First-principles data

Sr4CaSnS6 (No. 12) was studied in PBEsol, where its volume equals 25.6 Å³/atom.

Within HSE06+D3, C2ZnN2 (No. 122) is found to have a calculated min. direct gap of 7.292 eV.

Within r2SCAN, CaAuIn (No. 62) (at 2 GPa) is found to have a DOS near EF (about ±0.4 eV) of 0.410 states/eV per atom.

Within PBEsol, Sb2O2Se (No. 71) (at 2 GPa) is found to have a volume of 20.1 Å³/atom.

InB3N3Sb (No. 8) was studied in HSE12s (remark: doubtful: it relaxed to a cell whose proportions differ from the given one's by over 8%), where its calculated band gap Eg equals 0.00 eV.

Within ωB97X, Cu2ZnGeS3Te (No. 1) is found to have a calculated band gap Eg of 5.49 eV.

Within r2SCAN, Pd6CoAl2 (No. 69) (remark: not the ground state) is found to have a calculated band gap Eg of 0.00 eV.

NaBa4Ta3O12 (No. 229) (+3% shear strain between [110] and [001]) was studied in r2SCAN+rVV10 (remark: doubtful: the result may have an error that comes from the set-up or the analysis), where its hole effective mass mh* harmonically averaged over directions equals 1.100 m0.

Within SCAN, Ta2RuCo (No. 123) is found to have a DOS near EF (about ±0.4 eV) of 0.620 states/eV per atom and a largest local magnetic moment (spin contribution) of 1.630 μB.

Nb5MoCo4 (No. 123) (-1.5% biaxial strain in the (001) plane, other dimensions held) was studied in TM, where its DOS near EF (about ±0.2 eV) equals 1.133 states/eV per atom.

Within r2SCAN, BaSr3O3 (No. 44) (-1% biaxial strain in the (001) plane) is found to have a volume of 27.6 Å³/atom.

full-Heusler Co2FeSi (+1.8% shear strain between [001] and [110]) was studied in PBEsol+DMFT, where its largest lasting magnetic moment of any d shell in the paramagnetic regime equals 2.474 μB and its maximum equal-time d-shell moment equals 2.692 μB.

Within rMS-RPBEl, FeAs3O7 (No. 20) (remark: not the ground state) is found to have a DOS near EF (about ±0.4 eV) of 0.233 states/eV per atom, a spin polarisation in the vicinity of the Fermi level of -24.55 % and a largest local magnetic moment (spin contribution) of 1.098 μB.

Within PBEsol, AgCdGaTe2Se (No. 9) (-3% biaxial strain in the (100) plane) is found to have a volume of 28.3 Å³/atom.

Sc2AsSe (No. 59) was studied in PET-MAD-S 1.6 (machine-learned potential) (remark: without LO-TO splitting), where its top zone-centre optical mode equals 253 cm-1.

Within PBEsol, LaRhNiSnSb (No. 129) (-3% biaxial strain in the (100) plane) is found to have a DOS near EF (about ±0.2 eV) of 0.616 states/eV per atom, a strain-induced change in total energy of 25.54 meV atom⁻¹ and an average in-plane normal stress (+ tensile, − compressive) of -7.060 GPa.